First-principles data

| Crystal | Symmetry | Method | Result |
|---|---|---|---|
| ZrFe₄Ag | No. 216 | r2SCAN | imaginary dielectric function ε_2 (interband only) at 0.5 eV 67; imaginary dielectric function ε_2 (interband only) at 0.75 eV 73; imaginary dielectric function ε_2 (interband only) at 1 eV 54; imaginary dielectric function ε_2 (interband only) at 1.25 eV 42; imaginary dielectric function ε_2 (interband only) at 1.5 eV 32; imaginary dielectric function ε_2 (interband only) at 2 eV 21 |
| Zr2TeSe | P4mm | r2SCAN | imaginary dielectric function ε_2 (interband only) at 3 eV 7.6; imaginary dielectric function ε_2 (interband only) at 5 eV 9.0 |
| FeB-type HfB | Pnma | r2SCAN | imaginary dielectric function ε_2 (interband only) at 3 eV 11; imaginary dielectric function ε_2 (interband only) at 5 eV 8.9 |
| Ni₄RhPt₄ | No. 139 | r2SCAN | imaginary dielectric function ε_2 (interband only) at 3 eV 13; imaginary dielectric function ε_2 (interband only) at 5 eV 5.1 |